| Compound | Space group | System | Functional | Result |
|---|---|---|---|---|
| Ba2LaN2Br | P-3m1 | partner: Mg(0001) | a learned potential, on a structure that it relaxed and DFT didn't | MLIP work of adhesion W$_{ad}$ with Mg(0001) (MLIP-relaxed structure, no DFT relaxation) 0.16 J/m2 |
| Ba$_4$As$_2$Br | No. 122 | partner: Mg(0001) | a learned potential, on a structure that it relaxed and DFT didn't | MLIP work of adhesion W$_{ad}$ with Mg(0001) (MLIP-relaxed structure, no DFT relaxation) 0.84 J/m2; ratio of work of adhesion to work of cohesion for the interface with Mg(0001) (relaxed and evaluated with a machine-learning interatomic potential, without DFT relaxation) 0.65 |